First-principles data

DFT (PBEsol) gives a neutral Sc vacancy (site 2 of 4) in Y2Sc4InN7 (Imm2) (28-atom cell) (remark: doubtful) a net spin magnetization integrated over the cell of 0.301 μ_B and a largest on-site spin moment of 0.120 μ_B.
HSE06 hybrid DFT predicts that a neutral Sr vacancy in SrPbCdO2Cl2 (Cm) (28-site supercell) has a theoretical largest gap near EF of 2.949 eV, a theoretical energy separation between the highest filled and lowest empty states of 0.526 eV, a net spin magnetization integrated over the cell of 2 μ_B and a largest on-site spin moment of 0.384 μ_B.
DFT (PBEsol) predicts that Cr12Pd3Rh (Fm-3) has an E_form of 0.17 eV per atom.
DFT (PBEsol) predicts that Cu at the Mn position in MnPtNi2 (I-4m2) (1-in-8 replacement) (remark: doubtful) has a net spin magnetization integrated over the cell of 0.939 μ_B.